Calculated properties

Within r²SCAN, Ti4AlBi2 (I4/mcm, tetragonal) is found to have a site moments (Ti) of 0.73 μB, a site moments (Al) of -0.03 μB and a site moments (Bi) of -0.06 μB.

Within r²SCAN+U, NaNiScF6 (P-31c, trigonal) is found to have a site moments (Ni) of 1.75 μB and a site moments (F) of 0.03 μB.